hexagonal zinc(II) oxide (ZnO) in #186, wurtzite, (0001)[21̄1̄0] shear, all other stress components relaxed; r²SCAN; length of the most stretched Zn–O bond at 17.5% shear strain: 1.984 Å; length of the most stretched Zn–O bond at 21% shear strain: 1.989 Å; length of the most stretched Zn–O bond at 24.5% shear strain: 1.995 Å; length of the most stretched Zn–O bond at 26.7% shear strain: 1.999 Å; length of the most stretched Zn–O bond at 28% shear strain: 2.001 Å; length of the most stretched Zn–O bond at 29.8% shear strain: 2.005 Å